DFT results

Formula & Space group & Method & Remark & Formation enthalpy [eV/atom] \\
\hline
Rh₈PdPt & #83 & DFT-r2SCAN & - & 0.02 \\
TiZrTaSe₆ & #156 & optB88-vdW & doubtful: it includes the strain energy of another functional's geometry & -1.13 \\
B₄N₃P & #156 & DFT-PBEsol & - & -0.70 \\
luzonite-type In₀.₇₅Ga₀.₂₅As & #215 & DFT-HSE06 & doubtful: it includes the strain energy of another functional's geometry & -0.37 \\
AgCu₃In₂ & #156 & DFT-r2SCAN & - & 0.20 \\
Cd2Sn2As2PSb & C2 & DFT-PBEsol & - & -0.06 \\
Fe₃Co₄Ge₂ & #164 & PET-OMat-S (machine-learned potential) & - & -0.14 \\
CaSnC₄N₄S₄ & #5 & DFT-PBEsol & - & -0.12 \\
Hf₂GaGe₃ & #166 & optB88-vdW & - & 0.08 \\
KRhSe₂ & #160 & DFT-HSE06 & - & -0.92 \\
Ba₂ScVO₆ & #225 & DFT-PBEsol & - & -3.09 \\
BaMgAl2Si & Imm2 & DFT-r2SCAN & - & -0.30 \\